formula  case  functional  remark  mean bond length from Cr to the ligand's sulfuryl O [Å]  d_avg(Cr–OH₂) [Å]  total number of HBs donated to the outer solvating waters  nHB accepted from outer-shell waters
[Cr(SO4)(H2O)5]+ (solvent: water)  octahedral, quartet, ligand bound by 1 sulfuryl O; ligand, in any protonation state: sulfate  B3LYP-D4/C-PCM with 12 explicit outer waters  a structure keeps a stray imaginary mode  1.972  1.999  8  4